Crystal	Space group	Case	Method	Remark	CBM effective mass [m₀]
SiSbSe3	R-3	-	r2SCAN meta-GGA	-	0.18
Ge5SSe2Te2	Cm	-	r2SCAN meta-GGA	-	0.25
K3RbMg4Bi4	I4mm	-	SCAN	-	0.07
RbCdP	P63/mmc	-	r2SCAN+rVV10+SOC	-	0.08
GeGaAsS	P3m1	-	rev-vdW-DF2	doubtful	0.18
ordered In0.5Al0.25Ga0.25P0.5Sb0.5	Pm	-	r2SCAN meta-GGA	-	0.07
ordered Cd0.8Mg0.2Se	I-4m2	-	DFT (PBEsol)	-	0.08
MgCd2C3N6	C2/m	-	DFT (PBEsol)	doubtful	0.70
Rb3GaF6	P-1	-	WC	-	0.50
Cu2Al2SO3	Pm	-	r2SCAN meta-GGA	-	0.54
CsNa2CuO2	I4/mmm	-	DFT (PBEsol)	-	0.53
Al6P3AsSb2	P3m1	-	revTPSS	doubtful	0.24
InAl2PAs2	I-4m2	-	DFT (PBEsol)	-	0.11
ordered Rb0.5K0.5ZnF3	Fm-3m	-	DFT (PBEsol)	-	0.43
CdAl2SeTe3	P1	-	r2SCAN meta-GGA	-	0.21
ordered Na0.5Li0.5CoO2	R-3m	superlattice, 1/1 stacking	EV93	-	1.41
ordered Sr0.8Ba0.2S	I4/mmm	-	r2SCAN meta-GGA	-	0.45
Mg2HgZn3Se6	P3m1	-	r2SCAN meta-GGA	-	0.12
ordered Mg0.25Hg0.75S	P3m1	-	vdW-DF-cx	-	0.05
Cd2Al2O5	R3m	-	DFT-LDA	-	0.22
SrPb2Se3	P-3m1	-	DFT-LDA	-	0.17
Li2BeGeSe4	I-4	-	DFT (PBEsol)	-	0.64
Ca3SSe2	P-3m1	-	DFT-LDA	-	0.40
SnSc4S7	P-3m1	-	rVV10	-	2.44
InGa3Al2N6	P-4m2	-	DFT (PBEsol)	-	0.20
ordered Mg0.5Zn0.5S0.25Te0.25Se0.5	Pmm2	-	TASK	-	0.23
La2H2Te2SeS	Pm	-	r2SCAN meta-GGA	doubtful	1.37
Mg2AgInS4	I-42m	-	TASK	-	0.32
Mg3Zn3S4Se2	P4mm	-	BEEF-vdW	-	0.28
Mg3ZnSe4	P-43m	-	rMGGAC	-	0.24
K4Pd2Te3Se	Cm	-	r2SCAN meta-GGA	doubtful	0.43
BaTeWO6	P3	-	r2SCAN meta-GGA	-	1.21